{"compound": "gas-phase ligand-exchange reaction W(CH3)Cl4 + Al(CH3)3 → W(CH3)2Cl3 + Al(CH3)2Cl", "method": "ωB97X-D3(BJ)", "length of the first reactant's tungsten–chlorine bond undergoing reaction [Å]": 2.24, "Mayer bond order of the first reactant's reacting tungsten–chlorine bond": 1.20, "W partial charge in the first reactant (Hirshfeld scheme) [e]": 0.53, "d(Al–C) of the reacting bond in the second reactant [Å]": 1.96, "MBO of the reacting Al–C bond in reactant 2": 1.05, "Hirshfeld charge on Al in the second reactant [e]": 0.59}